Calculated properties

Q: What does r2SCAN give for ZrSi5C6 (#156) (remark: doubtful: it includes the strain energy of another functional's geometry)?
A: The energy of formation is -0.2 eV/atom.